We ran ωB97M-V//ωB97X-D3(BJ) on the gas-phase dissociation RuH(PF3)⁻ → RuH + PF3⁻ (remark: not checked against measurements) and found that its dissociation energy at 0 K is 3.61 eV.
We ran ωB97M-V//ωB97X-D3(BJ) on the CF$_{3}$⁻ + CH$_{2}$I dissociation channel of gas-phase CF$_{3}$CH$_{2}$I⁻ (parent molecule: 1,1,1-trifluoro-2-iodoethane) (remark: not checked against measurements) and found that its dissociation energy at 0 K is 3.43 eV.
When the gas-phase dissociation In(CH2tBu)Cl2⁺ → In(CH2tBu)Cl + Cl⁺ is calculated with ωB97M-V//ωB97X-D3(BJ) (remark: not checked against measurements; the ion is at best metastable), the dissociation energy at 0 K is 7.83 eV.
We ran ωB97M-V//ωB97X-D3(BJ) on the reaction RuBr⁺(g) → Ru⁺(g) + Br(g) (remark: not checked against measurements; includes a large, rough spin-orbit shift; an atom's spin-orbit lowering may be too small) and found that its dissociation energy at 0 K is 2.04 eV.
When the gas-phase dissociation ZnCpMe⁻ (rearranged) → ZnMe + Cp⁻ is calculated with ωB97M-V//ωB97X-D3(BJ) (remark: not checked against measurements; the ion is at best metastable), the dissociation energy at 0 K is 1.06 eV.
When the gas-phase dissociation CoCp(OH2)⁺ → CoCp + H2O⁺ is calculated with ωB97M-V//ωB97X-D3(BJ) (remark: not checked against measurements), the dissociation energy at 0 K is 7.42 eV.
When the gas-phase dissociation HfCp2F⁻ → HfCpF + Cp⁻ is calculated with ωB97M-V//ωB97X-D3(BJ) (remark: not checked against measurements; spin-contaminated), the dissociation energy at 0 K is 2.80 eV.
We ran ωB97M-V//ωB97X-D3(BJ) on the gas-phase dissociation SnCl2(OiPr)⁻ → SnCl2 + OiPr⁻ (remark: not checked against measurements) and found that its dissociation energy at 0 K is 3.51 eV.
When the gas-phase dissociation Ga(CH2Ph)Cl2⁺ → GaCl2⁺ + CH2Ph is calculated with ωB97M-V//ωB97X-D3(BJ) (remark: not checked against measurements), the dissociation energy at 0 K is 2.36 eV.
When the gas-phase dissociation SnCpMe3⁺ → SnCpMe2 + CH3⁺ is calculated with ωB97M-V//ωB97X-D3(BJ) (remark: not checked against measurements), the dissociation energy at 0 K is 5.22 eV.
We ran ωB97M-V//ωB97X-D3(BJ) on the dissociation of BiCl$_{3}$⁻ into BiCl$_{2}$ and Cl⁻ in the gas phase (remark: not checked against measurements) and found that its dissociation energy at 0 K is 1.81 eV.
We ran ωB97M-V//ωB97X-D3(BJ) on the gas-phase dissociation SiH(NEt2)⁺ → SiH + NEt2⁺ (rearranged) (remark: not checked against measurements) and found that its dissociation energy at 0 K is 1.29 eV.
We ran ωB97M-V//ωB97X-D3(BJ) on the gas-phase dissociation Ge(OH)(Me-amd)⁻ (rearranged) → Ge(OH) + Me-amd⁻ (Me-amd: N,N'-dimethylacetamidinato) (remark: not checked against measurements) and found that its dissociation energy at 0 K is 1.97 eV.
When the gas-phase dissociation SnCl4(SMe2)⁺ (in loosely held pieces) → SnCl3(SMe2)⁺ + Cl is calculated with ωB97M-V//ωB97X-D3(BJ) (remark: not checked against measurements), the dissociation energy at 0 K is 1.44 eV.
When anion fragmentation (In(NH$_{2}$)$_{3}$⁻ → In(NH$_{2}$)$_{2}$ + NH$_{2}$⁻, gas phase) is calculated with ωB97M-V//ωB97X-D3(BJ) (remark: not checked against measurements), the dissociation energy at 0 K is 2.86 eV.
When the gas-phase dissociation GaMe2(SH)⁺ → GaMe(SH)⁺ + CH3 is calculated with ωB97M-V//ωB97X-D3(BJ) (remark: not checked against measurements), the dissociation energy at 0 K is 0.83 eV.
We ran ωB97M-V//ωB97X-D3(BJ) on the gas-phase dissociation SiBr(OMe)3⁻ → Si(OMe)3⁻ + Br (remark: not checked against measurements; the ion is at best metastable) and found that its dissociation energy at 0 K is 2.41 eV.
When the gas-phase dissociation HfCl4(PH3)⁺ → HfCl4⁺ + PH3 is calculated with ωB97M-V//ωB97X-D3(BJ) (remark: not checked against measurements), the dissociation energy at 0 K is 2.07 eV.
We ran ωB97M-V//ωB97X-D3(BJ) on the gas-phase dissociation TiF(OH)3⁻ → Ti(OH)3⁻ + F (remark: not checked against measurements) and found that its dissociation energy at 0 K is 6.22 eV.
When the gas-phase dissociation Ga(SiH3)3⁻ → Ga(SiH3)2⁻ + SiH3 is calculated with ωB97M-V//ωB97X-D3(BJ) (remark: not checked against measurements), the dissociation energy at 0 K is 2.33 eV.
When the gas-phase dissociation Sc(NH2)2⁻ → Sc(NH2)⁻ + NH2 is calculated with ωB97M-V//ωB97X-D3(BJ) (remark: not checked against measurements), the dissociation energy at 0 K is 3.99 eV.
We ran ωB97M-V//ωB97X-D3(BJ) on the gas-phase dissociation AlH(tBu)⁺ → AlH + tBu⁺ (remark: not checked against measurements) and found that its dissociation energy at 0 K is 1.62 eV.
When the gas-phase dissociation SnEtCl⁻ → SnCl + C2H5⁻ is calculated with ωB97M-V//ωB97X-D3(BJ) (remark: not checked against measurements), the dissociation energy at 0 K is 3.63 eV.
We ran ωB97M-V//ωB97X-D3(BJ) on the gas-phase dissociation Mo(NtBu)Cl2⁻ → MoCl2 + NtBu⁻ (remark: not checked against measurements; a ground state's spin is unsure) and found that its dissociation energy at 0 K is 6.10 eV.
We ran ωB97M-V//ωB97X-D3(BJ) on the gas-phase dissociation Ta(NtBu)(NEt2)⁺ (rearranged) → Ta(NtBu) + NEt2⁺ (rearranged) (remark: not checked against measurements) and found that its dissociation energy at 0 K is 2.94 eV.
We ran ωB97M-V//ωB97X-D3(BJ) on the cleavage of an isolated In(OH$_{2}$)⁺ ion into H$_{2}$O⁺ and a neutral indium atom (remark: not checked against measurements) and found that its dissociation energy at 0 K is 7.57 eV.
We ran ωB97M-V//ωB97X-D3(BJ) on the gas-phase dissociation In(OiPr)3⁻ → In(OiPr)2⁻ + OiPr (remark: not checked against measurements) and found that its dissociation energy at 0 K is 1.91 eV.
When the gas-phase dissociation (COF)2⁻ → OCFCO⁻ (as loosely held pieces) + F (parent molecule: oxalyl fluoride) is calculated with ωB97M-V//ωB97X-D3(BJ) (remark: not checked against measurements), the dissociation energy at 0 K is 4.01 eV.
When the unimolecular decomposition AsO(OH)$_{2}$⁻ → O + As(OH)$_{2}$⁻ in vacuum is calculated with ωB97M-V//ωB97X-D3(BJ) (remark: not checked against measurements), the dissociation energy at 0 K is 6.10 eV.
When the gas-phase dissociation CF2ClCF2Cl⁺ (much stretched) → CF2ClCFCl⁺ + F (parent molecule: 1,2-dichlorotetrafluoroethane) is calculated with ωB97M-V//ωB97X-D3(BJ) (remark: not checked against measurements; DFT may falsely share the charge between the ion's pieces), the dissociation energy at 0 K is 2.14 eV.
We ran ωB97M-V//ωB97X-D3(BJ) on the dissociation of SO$_{2}$H$_{2}$⁻ into HSO$_{2}$ and H⁻ in the gas phase (remark: not checked against measurements; the ion is at best metastable; a dipole-bound anion wouldn't show in this basis) and found that its dissociation energy at 0 K is 2.08 eV.
When anion fragmentation (Cr(PF$_{3}$)$_{3}$⁻ → Cr(PF$_{3}$)$_{2}$ + PF$_{3}$⁻, gas phase) is calculated with ωB97M-V//ωB97X-D3(BJ) (remark: not checked against measurements; a ground state's spin is unsure), the dissociation energy at 0 K is 3.03 eV.